Computed values

According to GGA-PBE, ordered BaZr0.5Ti0.5O3 in P4/mmm (-1.5% (001) biaxial strain) has an energy relative to the unstrained cell of 7.017 meV/atom and a mean in-plane stress, positive in tension of -5.284 GPa.
According to PET-OMAD-S (machine-learned potential), InCu3O2 in R-3m (-1.6% (0001) biaxial strain) has an energy relative to the unstrained cell of 1.477 meV/atom and a mean in-plane stress, positive in tension of -1.009 GPa.
According to r²SCAN, Zr2TaMoC4 in C2/m has a lattice constant a of 10.70 Å, a lattice constant b of 3.211 Å, a lattice constant c of 5.568 Å, a density of 8.939 g/cm³, a mean distance to the nearest neighbour of 2.250 Å and a β of the conventional cell of 99.90 °.
According to MACE-MPA-0 (machine-learned potential), RhCoCuAl in F-43m has a lowest optical phonon at the zone centre (negative if imaginary) of 173.7 cm⁻¹.